{"formula": "RaSr2O6", "sg": "C2/c, #15", "xc": "r2SCAN", "B0 [GPa]": 66}
{"formula": "CdF2·2H2O", "sg": "I-4m2", "xc": "HSE06", "computed direct band gap [eV]": 6.20}
{"formula": "Nb2Mg3O8", "sg": "C2/m, #12", "xc": "r2SCAN", "total magnetic moment per atom [Bohr magnetons per atom]": 0.0}
{"formula": "Pt5MgSi", "sg": "P4/mmm, #123", "xc": "HSE06", "computed band gap [eV]": 0.0}